the reaction acac* + O* → CH3C(O)CHC(CH2)O* + OH* on Ru(0001), acac: acetylacetonate by r2SCAN+rVV10//rev-vdW-DF2 (remark: not checked against measurements) -> surface reaction energy ΔE, each adsorbate in its own cell 0.09 eV
low-density a-InGaZnO4 (ρ = 5.24 g/cm³), O atom (neighbours Ga at 1.89 Å (which has 3 O), Ga at 1.97 Å (4 O), In at 2.12 Å (5 O); 2.36 Å from the defect) at an O vacancy (charge +1; the missing O was bonded to 2 In, 1 Ga and 1 Zn; nearest metals Ga at 1.8 Å, Zn at 2.3 Å, In at 2.4 Å, In at 3.1 Å and Ga at 3.7 Å) by HSE06 on r2SCAN geometries (remark: not checked against measurements; a learned potential made the glass; this form is never the stable one in HSE06) -> one-third of the trace of the ¹⁷O hyperfine tensor -111 MHz, ¹⁷O hyperfine coupling Axx (smallest-magnitude principal value) -100 MHz, intermediate-magnitude principal component of the oxygen-17 hyperfine interaction -100 MHz, principal ¹⁷O HFCC (largest in magnitude) -134 MHz
α-quartz silicon dioxide, B–C defect pair (B_{Si}–C_{O}), charge 0, C1 symmetry, local vibrational mode: the highest of 3, mainly a stretch of O-B by HSE06 at r2SCAN's lattice (remark: its lab check passed, but had no case like this) -> harmonic frequency 1403 cm⁻¹
clean (110) surface of molybdenum, C atom (in C6H18N3Ti; bonded to 3 H and N; C-N 1.44 Å) of the adsorbed product of the step Ti(NMe2)4 → Ti(NMe2)3* + NMe2*, 0.89 nm⁻² coverage by r2SCAN+rVV10 (remark: the product may have lower forms) -> shortest C–H bond 1.09 Å, largest bonded C–H distance 1.10 Å, vertical distance above the highest heavy atom of the adsorbate-free surface 3.9 Å
Si(100)-(2×1), with one F on each dimer atom, etch step F2(g) → F (on a further Si and a further Si) + F (on a further Si), with the surface's Si-Si parted (the first reaction of F2 near the Si-O back bond of (*O)2(*SiF)SiF; O inserted in two of its back bonds), 1.18 nm² cell by transition-state theory on HSE06-D3(BJ)//r2SCAN+rVV10 (remark: r2SCAN+rVV10 missed its lab check on barriers; another bond may react more easily; the saddle may be that of another motion) -> common logarithm of the rate in s⁻¹ per empty site for crossing the barrier from the gas at 1 Torr and 25 °C 3.0, common logarithm of the rate in s⁻¹ per empty site for crossing the barrier from the gas at 1 Torr and 250 °C 3.3, common logarithm of the rate in s⁻¹ per empty site for crossing the barrier from the gas at 1 Torr and 600 °C 3.6
hydroxylated m-HfO2(-111) with terminal and bridging OH coverages of 2.3 and 2.3 nm⁻², surface Hf atom (bonded to 6 O, and to N of the adsorbate; 1.8 Å below the adsorbate-free surface's top heavy atom; one of 2 alike) beside the adsorbed product of the step O-H* + Hf(NEtMe)4 → O-Hf(NEtMe)3* + HNEtMe, 0.76 nm⁻² coverage by r2SCAN+rVV10 (remark: the product may have lower forms) -> shortest Hf–O bond 2.08 Å, largest bonded Hf–O distance 2.27 Å, Hf(surface)-N(adsorbate) bond distance 2.38 Å
4H-carborundum, substitutional Ga impurity at the Si site (Ga_{Si}), 4H structure, h site of the Si sublattice, defect charge -1, 1 × 10^20 defects per cm³, scattering by free carriers omitted by PBEsol (partly with r2SCAN force constants) + T-matrix and Boltzmann transport (remark: the same calculation in r2SCAN missed its lab check on dopants that give free carriers; from a small supercell, whose images affect the defect strongly) -> mean rate of pure mass-difference scattering of phonons by defects at 2 THz 0.21 ns⁻¹, mean rate of pure mass-difference scattering of phonons by defects at 3 THz 1.3 ns⁻¹, mean rate of pure mass-difference scattering of phonons by defects at 4 THz 6.0 ns⁻¹, mean rate of pure mass-difference scattering of phonons by defects at 6 THz 110 ns⁻¹, mean rate of pure mass-difference scattering of phonons by defects at 8 THz 92 ns⁻¹, mean rate of pure mass-difference scattering of phonons by defects at 12 THz 50 ns⁻¹
oxidation of the Ge–Si bond in Ge(SiH3)(OH)2-SiH3 (a cluster model of SiGe) by aqueous H2O2 in the presence of HCl, 1 mol dm⁻³ preassociated etchant, 3 further water molecules treated explicitly, oxidation in more than one elementary step by ωB97M-V/SMD//B3LYP-D4 (remark: this method missed its lab check) -> electronic complexation energy (reactant complex minus separated reactants) -59.3 kJ/mol, electronic energy of the first transition state relative to the separated reactants (Si-O forms, Ge-Si breaks and 2 H transfers) 24.1 kJ/mol, electronic energy of the intermediate relative to the separated reactants (with the bond broken and nothing in its place) -61.8 kJ/mol, electronic energy of the second transition state relative to the separated reactants (Ge-O forms, O-O breaks and 2 H transfers) 5.6 kJ/mol, ΔE_elec of the product complex vs. separated reactants -513.6 kJ/mol
bare C54 TiSi2(001) surface, reaction HfCp(NMe2)3 → Hf(NMe2)3* + C5H5* (HfCp(NMe2)3 = (cyclopentadienyl)tris(dimethylamido)hafnium), 10 Pa gas pressure, 1.57 nm² cell by transition-state theory on r2SCAN+rVV10 (remark: this method missed its lab check on sticking probabilities; a higher saddle may lie on the way; the adsorbed molecule has a nearly broken bond; the slab has a lower form; with estimated vibrations) -> log10 of the prefactor of the reaction from the adsorbed state in s⁻¹ at 250 °C 12.0, log10 of the first-order rate constant for reaction of the adsorbed species, in s⁻¹, at 250 °C 6.8
Si3N4(10-10) (β phase, NH2: 4.5 nm⁻², NH: 4.5 nm⁻²), surface N atom (bonded to 2 H, and to O of the adsorbate; donating an H bond to N; 0.5 Å above the adsorbate-free surface's top heavy atom) beside reacted atomic O (turned into H2NO (with NH2 from the slab, on Si)), 0.76 nm⁻² coverage by r2SCAN ΔSCF on r2SCAN+rVV10 geometries (remark: its lab check passed, but had no case like this; other products may be lower; less sure, as electrons probably drifted into a level that the hole pulls down) -> N 1s core-level binding energy (CLBE, from the surface's pre-adsorption vacuum level, aligned to one measured peak) 404.77 eV, N 1s binding energy shift relative to the substrate peak 3.42 eV, screening component of the substrate-referenced nitrogen 1s binding-energy shift 1.09 eV